Simulation summary

Compound; Space group; System; Theory; Remark; Result
trigonal Co6 Fe2 Ni1 Si3; P-3m1, No. 164; -; DFT (PBEsol); -; E_form -0.4 eV per atom
orthorhombic Co1 Cu1 Si2; Pmc21, No. 26; -; SevenNet-0 (machine-learned potential); doubtful: it relaxed to a cell whose proportions differ from the given one's by over 8%; "shear modulus (VRH average) 44.11 GPa; VRH Young's modulus 120.2 GPa"
rhombohedral C1 Hf1 N1 Ti1; R3m, No. 160; neutral Hf-on-Ti antisite defect, 28-atom cell; DFT (PBEsol); -; average DOS within approximately ±0.4 eV of the Fermi level 0.289 states/eV per atom
rhombohedral Hf1 O3 Sn1; R-3, No. 148; -; DFT-LDA; -; orientationally averaged effective hole mass (harmonic average) 0.566 m0